First-principles data

## W (space group Im-3m), in compression along [100], other stresses relaxed
r²SCAN results
separation r(W–W) of the neighboring atoms pulled apart most under compression to 0% strain: 3.167 Å
separation r(W–W) of the neighboring atoms pulled apart most under compression to 0.8% strain: 3.174 Å
separation r(W–W) of the neighboring atoms pulled apart most under compression to 2% strain: 3.184 Å
separation r(W–W) of the neighboring atoms pulled apart most under compression to 4% strain: 3.202 Å
separation r(W–W) of the neighboring atoms pulled apart most under compression to 6% strain: 3.223 Å
separation r(W–W) of the neighboring atoms pulled apart most under compression to 8% strain: 3.245 Å